| Formula | Space group | Case | Method | Remark | Result |
|---|---|---|---|---|---|
| Li4Ta3NbO12 | R3 | Li on Nb's site, in the growth that favours it most | r2SCAN with HSE06 band edges | further charges may be stable | formation energy with Fermi level at valence band top (charge +1) 3.86 eV; formation energy with Fermi level at valence band top (charge 0) 5.66 eV; formation energy with Fermi level at valence band top (charge -1) 7.84 eV; formation energy with Fermi level at valence band top (charge -2) 10.33 eV |
| cubic SrTiO3 | Pm-3m | Nb on Ti's site, in the growth that favours it most | r2SCAN with HSE06 band edges | further charges may be stable; The perfect crystal gains by a distortion that a defect or a carrier set off in another calculation, so it is probably unstable at 0 K, and these numbers are for the undistorted form | formation energy with Fermi level at valence band top (charge +1) -3.18 eV; formation energy with Fermi level at valence band top (charge 0) 0.15 eV |
| rhombohedral Li7TaO6 | R3 | Ta-on-Li antisite defect, Wyckoff site 3a, (x, y, z) = (0, 0, 0), atomic chemical potentials minimizing the defect formation energy | r2SCAN with HSE06 band edges | - | formation energy with Fermi level at valence band top (charge +1) -0.08 eV |
| monoclinic KHfS2F | P21/m | substitutional vanadium impurity at the Hf site, at the allowed chemical potentials that minimize its formation energy | r2SCAN with HSE06 band edges | - | formation energy with Fermi level at valence band top (charge +1) 0.14 eV; formation energy with Fermi level at valence band top (charge 0) 0.92 eV |
| witherite (BaCO3) | Pnma | S on O's site, site 4c at 0.09 0.25 0.6, in the growth that favours it most | r2SCAN with HSE06 band edges | further charges may be stable | formation energy with Fermi level at valence band top (charge +1) -0.41 eV; formation energy with Fermi level at valence band top (charge 0) 0.85 eV |
| orthorhombic silver metagermanate | P212121 | substitutional vanadium impurity at the Ge site, atomic chemical potentials pinned by the products of host decomposition | r2SCAN with HSE06 band edges | - | formation energy with Fermi level at valence band top (charge +1) -0.26 eV |
| monoclinic Rb4ThMo4O16 | C2/c | substitutional Nb impurity at the Mo site, 8f site at (0.05, 0.25, 0.47), most favorable growth conditions for the defect | r2SCAN with HSE06 band edges | further charges may be stable | formation energy with Fermi level at valence band top (charge 0) 2.26 eV; formation energy with Fermi level at valence band top (charge -1) 3.61 eV |
| rhombohedral Y6TeO12 | R-3 | substitutional C impurity at the O site, 18f site at (0.04, 0.18, 0.89), most favorable growth conditions for the defect | r2SCAN with HSE06 band edges | - | formation energy with Fermi level at valence band top (charge +3) -1.64 eV |
| orthorhombic LuBiO3 | Pnma | substitutional Sn impurity at the Bi site, at the allowed chemical potentials that minimize its formation energy | r2SCAN with HSE06 band edges | - | formation energy with Fermi level at valence band top (charge +1) -0.44 eV |
| monoclinic C16H6O8Pb2 | C2/m | substitutional F impurity at the O site, 8j, frac. coords. 0.2 0.19 0.79, atomic μ fixed by the host's decomposition phases | r2SCAN+rVV10 with HSE06 band edges | - | formation energy with Fermi level at valence band top (charge +1) 0.10 eV |
| hexagonal BaHfSi3O9 | P-6c2 | substitutional Al impurity at the Hf site, at the allowed chemical potentials that minimize its formation energy | r2SCAN with HSE06 band edges | further charges may be stable | formation energy with Fermi level at valence band top (charge 0) 1.68 eV; formation energy with Fermi level at valence band top (charge -1) 3.50 eV |
| LaNbO4 | I41/a | interstitial Nb, in the growth that favours it most | r2SCAN with HSE06 band edges | further charges may be stable | formation energy with Fermi level at valence band top (charge +5) -13.33 eV; formation energy with Fermi level at valence band top (charge +4) -10.67 eV; formation energy with Fermi level at valence band top (charge +3) -8.04 eV; formation energy with Fermi level at valence band top (charge +2) -4.64 eV; formation energy with Fermi level at valence band top (charge +1) -1.01 eV; formation energy with Fermi level at valence band top (charge 0) 3.43 eV |
| ZnTiF6 | R-3 | Ta on Ti's site, in the growth that favours it most | r2SCAN with HSE06 band edges | further charges may be stable; Its formation energy is below zero at every Fermi level, so either the crystal takes up this defect in bulk, or a competing phase that would limit it isn't listed | formation energy with Fermi level at valence band top (charge 0) -0.43 eV |
| orthorhombic Na2LuMoO4(PO4) | Ibca | Mo-on-Lu antisite defect, at the allowed chemical potentials that minimize its formation energy | r2SCAN with HSE06 band edges | - | formation energy with Fermi level at valence band top (charge -1) 6.77 eV |
| orthorhombic LaV2O6(IO3) | Pbcm | substitutional Ni impurity at the vanadium site, equilibrated with the material's decomposition phases, lattice site 4c (0.47, 0.25, 0) | r2SCAN with HSE06 band edges | - | formation energy with Fermi level at valence band top (charge +1) 0.65 eV |
| orthorhombic K3NbSe4 | Pnma | substitutional Mn impurity at the Nb site, at the allowed chemical potentials that minimize its formation energy | r2SCAN+rVV10 with HSE06 band edges | further charges may be stable | formation energy with Fermi level at valence band top (charge +2) 1.48 eV; formation energy with Fermi level at valence band top (charge 0) 0.77 eV; formation energy with Fermi level at valence band top (charge -1) 2.31 eV; formation energy with Fermi level at valence band top (charge -2) 4.50 eV; formation energy with Fermi level at valence band top (charge -3) 7.38 eV |
| brannerite-type cadmium metavanadate | - | Cd self-interstitial, at the allowed chemical potentials that minimize its formation energy | r2SCAN with HSE06 band edges | further charges may be stable | formation energy with Fermi level at valence band top (charge +1) 0.41 eV |
| pre-perovskite PTO | I4/m | substitutional Al impurity at the Ti site, at the allowed chemical potentials that minimize its formation energy | r2SCAN with HSE06 band edges | further charges may be stable | formation energy with Fermi level at valence band top (charge 0) 1.35 eV |
| orthorhombic SrLaInO4 | Pca21 | substitutional Mg impurity at the In site, at the allowed chemical potentials that minimize its formation energy | r2SCAN with HSE06 band edges | further charges may be stable | formation energy with Fermi level at valence band top (charge 0) 1.19 eV |
| WO3 | Pbcn | Ta on W's site, in the growth that favours it most | r2SCAN with HSE06 band edges | - | formation energy with Fermi level at valence band top (charge -1) 2.63 eV |
| orthorhombic Cd3ZnO4 | Pmn21 | substitutional N impurity at the O site, Wyckoff site 4b, x = 0.23, y = 0.68, z = 0.6, growth conditions minimizing the defect formation energy | r2SCAN with HSE06 band edges | - | formation energy with Fermi level at valence band top (charge 0) 3.17 eV; formation energy with Fermi level at valence band top (charge -1) 4.51 eV |
| triclinic Cs3LiTi7O16 | P1 | substitutional Nb impurity at the Ti site, Wyckoff site 1a, (x, y, z) = (0.28, 0.4, 0.37), atomic chemical potentials minimizing the defect formation energy | r2SCAN with HSE06 band edges | - | formation energy with Fermi level at valence band top (charge +1) -3.54 eV; formation energy with Fermi level at valence band top (charge 0) 0.28 eV; formation energy with Fermi level at valence band top (charge -1) 4.64 eV |
| monoclinic La2GaN3 | C2/c | substitutional O impurity at the N site, Wyckoff site 8f, x = 0.17, y = 0.32, z = 0.37, chemical potentials fixed by the decomposition phases | r2SCAN with HSE06 band edges | - | formation energy with Fermi level at valence band top (charge +1) -1.07 eV |
| triclinic Ca2TiSnSi2O10 | P-1 | substitutional Al impurity at the Sn site, at the allowed chemical potentials that minimize its formation energy | r2SCAN with HSE06 band edges | - | formation energy with Fermi level at valence band top (charge 0) 1.83 eV |